Simulation summary

When interstitial N next to interstitial O in 4H-SiC (space group P63mc) (in its lowest form at each charge) is calculated with DFT-r2SCAN (remark: not checked against measurements), the transition level above valence band (+2/+1) is 0.16 eV, the pressure coefficient of the transition level's height above the valence band (+2/+1) is 2 meV/GPa and the pressure coefficient of the transition level's depth below the conduction band (+2/+1) is 0 meV/GPa. When C on O's site in HfO2 (space group Pca21) (on the 4a site with 4 Hf + 3 O neighbours at a mean 2.33 Å) is calculated with DFT-HSE06 (remark: an unsure finite-size correction; the host's gap may be too narrow), the transition level above valence band (+6/+4) is 2.28 eV and the transition level below conduction band (+6/+4) is 3.79 eV.